First-principles data

VMn2 intermetallic (I4/mmm, #139) by PBEsol+DMFT -> calculated energy band gap 0.00 eV
Po3Bi2, atomically thin sheet, two layers, parallel, Po over Po by LDA (remark: doubtful: the gap is so narrow that the bands may be crossed or inverted) -> calculated energy band gap 0.10 eV
ScZrN2 (scandium zirconium nitride) (P4/mmm, #123) by r²SCAN -> calculated energy band gap 0.00 eV
Rb2ZrBr6 (rubidium zirconium bromide) (Fm-3m, #225) by HSE -> calculated energy band gap 3.94 eV
HfBiTe (hafnium bismuth telluride), atomically thin sheet, two layers, parallel, Te over Hf by HSE06+D3(BJ) -> calculated energy band gap 0.00 eV
MgZnC (magnesium zinc carbide) (P4/nmm, #129), 3 + 3 superlattice by HSE -> calculated energy band gap 0.97 eV
In2N (indium nitride) (P6_3mc, #186) by WC -> calculated energy band gap 0.00 eV
InGaPSb (P222_1, #17) by HSE12 -> calculated energy band gap 0.74 eV
MnNiSeS (Pmm2, #25), 1 + 1 superlattice by HSE -> calculated energy band gap 0.00 eV
Fe2MnPt intermetallic (P-6m2, #187) by optB88-vdW -> calculated energy band gap 0.00 eV
Cd2Hg2SeTe3 (P3m1), 2 + 2 superlattice by GGA-PBEsol -> calculated energy band gap 0.00 eV
TiFe2Al (P4/mmm) by LDA -> calculated energy band gap 0.00 eV
HfTiSe3 (hafnium titanium selenide) (P2_1/m, #11) by HSE -> calculated energy band gap 0.00 eV
Ir3NiAu (P2/c), 2 + 2 superlattice by PBEsol+DMFT -> calculated energy band gap 0.00 eV
HfTiNb4 (C2/m), 2 + 2 superlattice by HISS -> calculated energy band gap 0.00 eV
AuIn2 intermetallic (I4/mcm, #140) by r²SCAN -> calculated energy band gap 0.00 eV [lab value: AuIn2 (Fm-3m): band gap 0 eV (a metal, no gap)]
Sr3MgSe2S2 (P4mm, #99), 2 + 2 superlattice by LDA -> calculated energy band gap 1.99 eV
α-NbPd3 by HSE -> calculated energy band gap 0.00 eV
InGa3PNAs2 (Pm, #6), 2 + 2 superlattice by r²SCAN -> calculated energy band gap 0.00 eV
HfZrGa2Sn4 intermetallic (Cmmm, #65), 1 + 1 superlattice by LDA -> calculated energy band gap 0.00 eV
CMo2 (P-3m1, #164) by HSE -> calculated energy band gap 0.00 eV [lab value: CMo2 (phase not stated): band gap 0 eV (a metal, no gap)]
ordered Sc0.5In0.5N (P-42_1m, #113), 2 + 2 superlattice by SCAN -> calculated energy band gap 1.88 eV
La2Ni2SnSiN2 (P21/m), 2 + 2 superlattice by HSE -> calculated energy band gap 0.00 eV
RbAuC2 (rubidium gold carbide) (P4_2/mmc, #131) by evGW0@r2SCAN -> calculated energy band gap 3.87 eV